With r2SCAN+rVV10, we obtain for MnV2Te6 (C2/m) an EFG tensor eigenvalue V_zz for Mn of -1.26 ×10²¹ V/m², a quadrupole asymmetry parameter for manganese of 0.43, a magnitude of C_Q(Mn) of 10.1 MHz, a highest Mn NQR frequency of 2.92 MHz, an EFG tensor eigenvalue V_zz for V of 2.94 ×10²¹ V/m² and a quadrupole asymmetry parameter for vanadium of 0.64. With DFT-r2SCAN, we obtain for Pd4CuAu (P4/mmm) an EFG tensor eigenvalue V_zz for Cu of -0.28 ×10²¹ V/m², a quadrupole asymmetry parameter for copper of 0.00, a magnitude of C_Q(Cu) of 1.51 MHz and a highest Cu NQR frequency of 0.755 MHz. Calculations on LiBaAgAs2 (I-4m2) with DFT-r2SCAN yield an EFG tensor eigenvalue V_zz for Li of -0.02 ×10²¹ V/m², an EFG tensor eigenvalue V_zz for Ba of 3.07 ×10²¹ V/m², a quadrupole asymmetry parameter for barium of 0.00, a magnitude of C_Q(Ba) of 17.5 MHz, a highest Ba NQR frequency of 8.76 MHz and an EFG tensor eigenvalue V_zz for Ag of -0.41 ×10²¹ V/m². Calculations on TiPd6Sb (P4/mmm) with DFT-r2SCAN yield an EFG tensor eigenvalue V_zz for Ti of -2.14 ×10²¹ V/m², a quadrupole asymmetry parameter for titanium of 0.00, a magnitude of C_Q(Ti) of 12.8 MHz, a highest Ti NQR frequency of 2.74 MHz, an EFG tensor eigenvalue V_zz for Sb of 2.28 ×10²¹ V/m² and a quadrupole asymmetry parameter for antimony of 0.00. Calculations on FrNiAlF6 (Imma) with r2SCAN+U yield an EFG tensor eigenvalue V_zz for Fr of 1.98 ×10²¹ V/m², a quadrupole asymmetry parameter for francium of 0.85, an EFG tensor eigenvalue V_zz for Ni of -3.58 ×10²¹ V/m², a quadrupole asymmetry parameter for nickel of 0.02, a magnitude of C_Q(Ni) of 14.0 MHz and a highest Ni NQR frequency of 7.00 MHz. Calculations on YNi3Cu9 (C2/m) with DFT-r2SCAN yield an EFG tensor eigenvalue V_zz for Y of 1.77 ×10²¹ V/m² and a quadrupole asymmetry parameter for yttrium of 0.51. With r2SCAN+U, we obtain for NiV2Te2O10 (P-1) an EFG tensor eigenvalue V_zz for Ni of -3.08 ×10²¹ V/m², a quadrupole asymmetry parameter for nickel of 0.16, a magnitude of C_Q(Ni) of 12.1 MHz, a highest Ni NQR frequency of 6.06 MHz, an EFG tensor eigenvalue V_zz for V of -4.89 ×10²¹ V/m² and a quadrupole asymmetry parameter for vanadium of 0.70. Calculations on MgCdSe2 (R3m) with r2SCAN+rVV10 yield an EFG tensor eigenvalue V_zz for Mg of 0.083 ×10²¹ V/m², a quadrupole asymmetry parameter for magnesium of 0.00, a magnitude of C_Q(Mg) of 0.399 MHz, a highest Mg NQR frequency of 0.120 MHz, an EFG tensor eigenvalue V_zz for Cd of -0.34 ×10²¹ V/m² and a quadrupole asymmetry parameter for cadmium of 0.00. Calculations on AgAs2 (P21/c) with DFT-r2SCAN yield an EFG tensor eigenvalue V_zz for Ag of -6.95 ×10²¹ V/m² and a quadrupole asymmetry parameter for silver of 0.69. Calculations on TaRhIr (P6_3/mmc) with DFT-r2SCAN yield an EFG tensor eigenvalue V_zz for Ta of 19.2 ×10²¹ V/m², a quadrupole asymmetry parameter for tantalum of 0.00, a magnitude of C_Q(Ta) of 1474 MHz, a highest Ta NQR frequency of 316 MHz, an EFG tensor eigenvalue V_zz for Rh of 8.17 ×10²¹ V/m² and a quadrupole asymmetry parameter for rhodium of 0.00. Calculations on orthorhombic perovskite NaMgH3 with DFT-r2SCAN yield an EFG tensor eigenvalue V_zz for Na of -0.45 ×10²¹ V/m², a quadrupole asymmetry parameter for sodium of 0.69, a magnitude of C_Q(Na) of 1.12 MHz, a highest Na NQR frequency of 0.605 MHz, an EFG tensor eigenvalue V_zz for Mg of 0.107 ×10²¹ V/m² and a quadrupole asymmetry parameter for magnesium of 0.50. With r2SCAN+rVV10, we obtain for AgNpI6 (C2/m) an EFG tensor eigenvalue V_zz for Ag of -0.56 ×10²¹ V/m² and a quadrupole asymmetry parameter for silver of 0.53. Calculations on Tl3MgCl5 (I4/mcm) with r2SCAN+rVV10 yield an EFG tensor eigenvalue V_zz for Mg of -0.46 ×10²¹ V/m², a quadrupole asymmetry parameter for magnesium of 0.00, a magnitude of C_Q(Mg) of 2.23 MHz and a highest Mg NQR frequency of 0.668 MHz. Calculations on Li2Rh2GeO6 (C2/m) with DFT-r2SCAN yield an EFG tensor eigenvalue V_zz for Ge of -6.73 ×10²¹ V/m², a quadrupole asymmetry parameter for germanium of 0.87, a magnitude of C_Q(Ge) of 31.9 MHz and a highest Ge NQR frequency of 4.98 MHz. Calculations on Ca2BrClF2 (P4mm) with r2SCAN+rVV10 yield an EFG tensor eigenvalue V_zz for Br of -2.69 ×10²¹ V/m², a quadrupole asymmetry parameter for bromine of 0.00, a magnitude of C_Q(Br) of 20.1 MHz, a highest Br NQR frequency of 10.1 MHz, an EFG tensor eigenvalue V_zz for Cl of -4.41 ×10²¹ V/m² and a quadrupole asymmetry parameter for chlorine of 0.00. With DFT-r2SCAN, we obtain for V2CrRh9 (P4/mmm) an EFG tensor eigenvalue V_zz for V of -0.25 ×10²¹ V/m², a quadrupole asymmetry parameter for vanadium of 0.00, a magnitude of C_Q(V) of 0.314 MHz, a highest V NQR frequency of 0.067 MHz, an EFG tensor eigenvalue V_zz for Cr of 0.75 ×10²¹ V/m² and a quadrupole asymmetry parameter for chromium of 0.00.